SrPdSi<sub>3</sub> [I4mm], (100) face, 4.3 Å thick layer | r²SCAN+SOC | calculated energy band gap: 0.00 eV
CeNiSb<sub>2</sub> [P4/nmm], (100) face, 13.0 Å thick layer | PBEsol | calculated energy band gap: 0.00 eV
Pt<sub>3</sub>NiAl<sub>5</sub> [P3m1] | HSE06 | calculated energy band gap: 0.00 eV
Sb<sub>4</sub>Se<sub>3</sub>Te<sub>3</sub> [Immm], (010) face, 12.1 Å thick layer | HSE06 | calculated energy band gap: 0.00 eV; vs experiment: bulk Sb2Se1.5Te1.5 (alloy): optical gap 0.09 eV (optical properties)
Au<sub>3</sub>Ag<sub>4</sub> [Immm], (010) face, 10.2 Å thick layer | HSE12s | calculated energy band gap: 0.00 eV
HfGaAlTl [F222] | r2SCAN | calculated energy band gap: 0.00 eV
Zr<sub>3</sub>Pd<sub>5</sub> [P4/mmm], (110) face, 4.9 Å thick layer | PBEsol | calculated energy band gap: 0.00 eV
CuNb2O6, (100) film, about 11 Å thick (on the ordered crystal's own axes), with Se for the outermost O | HISS | calculated energy band gap: 0.00 eV
MoRuGe4 [P21/m] | rev-vdW-DF2 | calculated energy band gap: 0.00 eV
Au<sub>3</sub>In<sub>3</sub>Sn<sub>2</sub> [Pmm2] | HSE06 | calculated energy band gap: 0.00 eV
Li<sub>4</sub>SO [P4/mmm] | AM05 | calculated energy band gap: 2.70 eV
AgSbH4F2 [I4/mmm] | HSE06 | calculated energy band gap: 0.00 eV
AuAlS<sub>2</sub> [C2/c], (001) face, 5.8 Å thick layer | HSE12s | calculated energy band gap: 3.06 eV
YScCu<sub>2</sub>Ga<sub>2</sub> [P-3m1] | PBEsol | calculated energy band gap: 0.00 eV
Cu<sub>2</sub>CaSiTe<sub>4</sub> [Fmm2] | HSE06 | calculated energy band gap: 1.78 eV
FeIrCo<sub>4</sub> [Pmmm], (110) face, 6.2 Å thick layer | HSEsol (remark: not the ground state) | calculated energy band gap: 0.00 eV